First-principles data

Within r²SCAN+rVV10, the ligand transfer F* + Si(CH3)3(NMe2) → NMe2* + SiF(CH3)3, which hands NMe2 to a top Si atom (originally bonded to 3 O and 1 F) on amorphous SiO2 with 4.1 F per nm² (1.45 nm² cell) (remark: one patch of a glass that a learned potential made; the surface is metastable, as it has a lower form) is found to have a bond distance of the new N–Si bond in the final state of 1.68 Å.